Computed values

amorphous phase of In-Ga-Zn-O with 10:1:1 cation stoichiometry, In atom (with a share of the trapped electrons; neighbours O at 2.14, 2.14, 2.17 and 2.20 Å; nearest metal Ga at 2.76 Å; 1.41 Å from the defect) at an O vacancy (charge 0; the missing O was bonded to 2 In, 1 Ga and 1 Zn; nearest metals In at 1.4 Å, Ga at 1.7 Å, In at 2.5 Å, Zn at 2.6 Å and In at 3.5 Å) | r²SCAN ΔSCF (remark: not checked against measurements; a learned potential made the glass) | core-level In 3d binding-energy shift (relative to its element's mean in the defect-free film) -0.63 eV